First-principles data

When the $\mathrm{Co_{Ga}}$ defect in gallium antimonide (GaSb) is calculated with r2SCAN+rVV10, the no. of unpaired electrons for defect charge 0 is 2, the no. of unpaired electrons for defect charge -1 is 3, the on-site magnetic moment of Co in the 0 charge state, integrated over the PAW sphere is 1.95 Bohr magnetons and the on-site magnetic moment of Co in the -1 charge state, integrated over the PAW sphere is 2.09 Bohr magnetons.